DFT results

1. atomic B on the Mo/Si-terminated tetragonal MoSi2(110) surface, 1.9 B atoms/nm², most stable site: rev-vdW-DF2 B height above the topmost atoms of the clean surface 1.05 angstrom, minimum B–Si interatomic distance 1.87 angstrom, atoms-in-molecules (AIM) charge of boron -1.47 e
2. Al-terminated NiAl(100) with one Ni atom 4.3 Å below the surface replaced by B: rev-vdW-DF2 B height above the topmost atoms of the clean surface -4.46 angstrom, off-center displacement of B 0.16 angstrom, minimum B–Al interatomic distance 2.39 angstrom, minimum B–Ni interatomic distance 2.64 angstrom, atoms-in-molecules (AIM) charge of boron -1.85 e, largest atomic displacement in the host lattice 0.19 angstrom